{"compound": "CuZnO2", "space_group": "P3m1, No. 156", "method": "SevenNet-l3i5 (machine-learned potential)", "minimum optical phonon frequency ω_min at the Γ point (imaginary modes negative) [cm^-1]": 64.55}
{"compound": "beta-Sn3N4", "space_group": "P63/m", "method": "GGA-PBEsol", "minimum optical phonon frequency ω_min at the Γ point (imaginary modes negative) [cm^-1]": 34.58}
{"compound": "CaTiO3", "space_group": "P4mm, No. 99", "method": "GGA-PBE", "minimum optical phonon frequency ω_min at the Γ point (imaginary modes negative) [cm^-1]": 139.3}
{"compound": "Os4CdB4Pb", "space_group": "Cmmm, No. 65", "method": "PET-OMat-S (machine-learned potential)", "minimum optical phonon frequency ω_min at the Γ point (imaginary modes negative) [cm^-1]": -70.09}
{"compound": "PbZrO2Se", "space_group": "P4/mmm, No. 123", "system": "at 5 GPa", "method": "GGA-PBEsol", "minimum optical phonon frequency ω_min at the Γ point (imaginary modes negative) [cm^-1]": -210.6}
{"compound": "TiNb", "space_group": "Cmmm", "method": "SevenNet-l3i5 (machine-learned potential)", "minimum optical phonon frequency ω_min at the Γ point (imaginary modes negative) [cm^-1]": 88.36}
{"compound": "InGaPAs", "space_group": "P3m1", "system": "-3% uniaxial strain along [0001]", "method": "PET-OMat-S (machine-learned potential)", "minimum optical phonon frequency ω_min at the Γ point (imaginary modes negative) [cm^-1]": 47.52}
{"compound": "Fe2Ni", "space_group": "Cmme, No. 67", "method": "MACE-MPA-0 (machine-learned potential)", "minimum optical phonon frequency ω_min at the Γ point (imaginary modes negative) [cm^-1]": 44.76}
{"compound": "CLYC (Cs2LiYCl6)", "system": "-1% uniaxial strain along [110]", "experiment": "unstrained Cs2LiYCl6 (Fm-3m): refractive index 1.81 (at 305 nm)", "method": "r²SCAN", "minimum optical phonon frequency ω_min at the Γ point (imaginary modes negative) [cm^-1]": 48.04, "one-third of the trace of the high-frequency dielectric tensor": 2.817, "directionally averaged long-wavelength refractive index": 1.678}
{"compound": "AgAl7", "space_group": "R-3m, No. 166", "method": "PET-OMat-S (machine-learned potential)", "minimum optical phonon frequency ω_min at the Γ point (imaginary modes negative) [cm^-1]": 45.60}
{"compound": "Mg2YPO2", "space_group": "I4/mmm, No. 139", "method": "SevenNet-l3i5 (machine-learned potential)", "minimum optical phonon frequency ω_min at the Γ point (imaginary modes negative) [cm^-1]": -92.95}
{"compound": "Sc2RuFeO6", "space_group": "R3, No. 146", "method": "SevenNet-0 (machine-learned potential)", "minimum optical phonon frequency ω_min at the Γ point (imaginary modes negative) [cm^-1]": 140.5}
{"compound": "hcp La", "space_group": "P63/mmc", "method": "PET-OMat-S (machine-learned potential)", "minimum optical phonon frequency ω_min at the Γ point (imaginary modes negative) [cm^-1]": 14.01}
{"compound": "Ta5WC2N4", "space_group": "Cm", "method": "PET-OMat-S (machine-learned potential)", "minimum optical phonon frequency ω_min at the Γ point (imaginary modes negative) [cm^-1]": 132.9}
{"compound": "CuNi2AgAl4", "space_group": "P4/mmm", "method": "PET-OMat-S (machine-learned potential)", "minimum optical phonon frequency ω_min at the Γ point (imaginary modes negative) [cm^-1]": 74.89}
{"compound": "SnO", "space_group": "Pmn21, No. 31", "system": "+5.4% shear strain between [001] and [100]", "method": "PBE+D3(BJ)", "minimum optical phonon frequency ω_min at the Γ point (imaginary modes negative) [cm^-1]": 95.65, "one-third of the trace of the high-frequency dielectric tensor": 7.498}
{"compound": "InGaN2", "space_group": "P3m1, No. 156", "system": "+3.6% shear strain between [0001] and [1-100]", "method": "PET-OMat-S+D3(BJ) (machine-learned potential)", "minimum optical phonon frequency ω_min at the Γ point (imaginary modes negative) [cm^-1]": 105.4}
{"compound": "Tl2ClBr", "space_group": "R-3m, No. 166", "method": "GGA-PBEsol", "minimum optical phonon frequency ω_min at the Γ point (imaginary modes negative) [cm^-1]": 34.72, "one-third of the trace of the high-frequency dielectric tensor": 5.027, "directionally averaged long-wavelength refractive index": 2.242}
{"compound": "CsAlSTe", "space_group": "Pmm2", "method": "MACE-MPA-0 (machine-learned potential)", "minimum optical phonon frequency ω_min at the Γ point (imaginary modes negative) [cm^-1]": 26.37}
{"compound": "wurtzite InN", "method": "DFT-LDA", "minimum optical phonon frequency ω_min at the Γ point (imaginary modes negative) [cm^-1]": 78.24}
{"compound": "RhCuAl2", "space_group": "Fm-3m, No. 225", "method": "PET-OMat-S (machine-learned potential)", "minimum optical phonon frequency ω_min at the Γ point (imaginary modes negative) [cm^-1]": 129.2}
{"compound": "Hf2Zr2NbN5", "space_group": "Cm, No. 8", "method": "PET-OMat-S (machine-learned potential)", "minimum optical phonon frequency ω_min at the Γ point (imaginary modes negative) [cm^-1]": 90.97}
{"compound": "InAlPAs", "space_group": "R3m, No. 160", "system": "+2.25% shear strain between [1-100] and [0001]", "method": "GGA-PBE", "minimum optical phonon frequency ω_min at the Γ point (imaginary modes negative) [cm^-1]": 69.21}
{"compound": "2H-WS2", "space_group": "P63/mmc", "method": "DFT-LDA", "minimum optical phonon frequency ω_min at the Γ point (imaginary modes negative) [cm^-1]": 28.69}